DFT results

wurtzite GaN in P63mc, Cd on Ga's site next to Zn on Ga's site, in its lowest form at each charge | DD-r2SCAN (remark: not checked against measurements) | (−/0) level relative to the valence band maximum: 0.65 eV | pressure coefficient of ε(0/-1) − EV: 1 meV/GPa | pressure coefficient of the energy separation from the (0/-1) level up to the CBM: 37 meV/GPa
beta-Ga2O3 in C2/m, Ca on Ga's site next to a vacancy of Ga, on the Ga site with 4 O neighbours at a mean 1.84 Å and the Ga site with 6 O neighbours at a mean 2.00 Å, net spin 2 μB at charge +2 and 1 μB at charge +1, in a metastable form at charge +2 and +1 | r²SCAN (remark: one charge is never the lowest (negative U); the same atoms are lower as another defect; may be a broken-symmetry spin state; one charge would lose its carrier to a band; this method missed its lab check) | (+/2+) level relative to the valence band maximum: -0.35 eV | (+/2+) level's depth below the conduction band minimum: 3.37 eV